Calculated properties

## Pb3ZnSTeSe2 (space group Amm2)
PET-OMAD-S (machine-learned potential) results
remark: doubtful: the cell and its end members may not have kept one structure
energy of mixing ΔE$_{mix}$ (reference states: Pb$_3$ZnSTe$_3$ and Pb$_3$ZnSSe$_3$, both in space group Amm2): 28.86 meV/atom